According to r²SCAN, Mg5In2Sn (space group I4/mmm) has a reflectance (450 nm) of 81 %, a reflectance (550 nm) of 80 %, a reflectance (633 nm) of 77 % and a reflectance (650 nm) of 77 %.
According to r²SCAN, tetragonal Zr4RhPt (space group I422) has a colour CIELAB (L*) of 81, a colour CIELAB (a*) of 0.00, a colour CIELAB (b*) of 4 and a colour CIELAB (C*) of 4.